{"formula": "CaAl2Te4", "sg": "I422", "xc": "hybrid DFT (HSE06)", "calculated band gap [eV]": 2.1}
{"formula": "Bi3Al5O12", "sg": "Ia-3d", "xc": "hybrid DFT (HSE06)", "calculated band gap [eV]": 4.4}
{"formula": "HgNb7S16", "sg": "P2/c", "xc": "hybrid DFT (HSE06)", "calculated band gap [eV]": 0.0}
{"formula": "ScMoAl", "sg": "Pnma", "xc": "DFT (r2SCAN)", "calculated band gap [eV]": 0.0}
{"formula": "Zn(N3)2", "sg": "C2", "xc": "hybrid DFT (HSE06)", "calculated band gap [eV]": 4.9}
{"formula": "PdF2", "sg": "I4/m", "xc": "hybrid DFT (HSE06)", "calculated band gap [eV]": 3.5}
{"formula": "CsTa26Nb4S4", "sg": "P4/mmm", "xc": "DFT (r2SCAN)", "calculated band gap [eV]": 0.0}
{"formula": "Y3CuSiSe7", "sg": "P63", "xc": "hybrid DFT (HSE06)", "calculated band gap [eV]": 2.4}
{"formula": "SnGe5", "sg": "P-1", "xc": "hybrid DFT (HSE06)", "calculated band gap [eV]": 0.5}
{"formula": "Mg38GeO40", "sg": "I4/m", "xc": "hybrid DFT (HSE06)", "calculated band gap [eV]": 6.2}
{"formula": "ordered Sn0.2Si0.8", "sg": "I41/a", "xc": "hybrid DFT (HSE06)", "calculated band gap [eV]": 1.1}
{"formula": "NiCu5Ge2", "sg": "P4/mmm", "xc": "DFT (r2SCAN)", "calculated band gap [eV]": 0.0}
{"formula": "Y2TeO6", "sg": "P212121", "xc": "hybrid DFT (HSE06)", "calculated band gap [eV]": 5.4}
{"formula": "trirutile-type Al2TeO6", "case": "start: HSE06", "xc": "G0W0@HSE06 with spin-orbit coupling", "calculated band gap [eV]": 5.7}
{"formula": "NiPd2Te4", "sg": "P3m1", "xc": "vdW-DF-cx", "calculated band gap [eV]": 0.0}
{"formula": "BaPt5Si", "sg": "P4/mmm", "xc": "DFT (r2SCAN)", "calculated band gap [eV]": 0.0}
{"formula": "InS", "sg": "R3m", "xc": "r2SCAN+rVV10", "calculated band gap [eV]": 1.2, "measured": "InS (β, orthorhombic, Pnnm): band gap = 2.07 eV (indirect)"}
{"formula": "Y7Cu16Sc8AsTe32", "sg": "Cm", "xc": "HSEsol", "calculated band gap [eV]": 0.8}
{"formula": "RbCuSc2O4", "sg": "P-6m2", "xc": "hybrid DFT (HSE06)", "calculated band gap [eV]": 3.5}
{"formula": "In2AlN3", "sg": "Cmc21", "xc": "hybrid DFT (HSE06)", "calculated band gap [eV]": 2.1}
{"formula": "Mn7O8", "sg": "Fm-3m", "xc": "r2SCAN+U", "calculated band gap [eV]": 1.1}
{"formula": "Cd4AlCrO(BF4)4F11", "sg": "P1", "xc": "hybrid DFT (HSE06)", "calculated band gap [eV]": 2.5}
{"formula": "K6PdAs2", "sg": "R-3m", "xc": "hybrid DFT (HSE06)", "calculated band gap [eV]": 0.5}
{"formula": "Ge28Sb3", "sg": "R3m", "xc": "r2SCAN+rVV10", "calculated band gap [eV]": 0.0}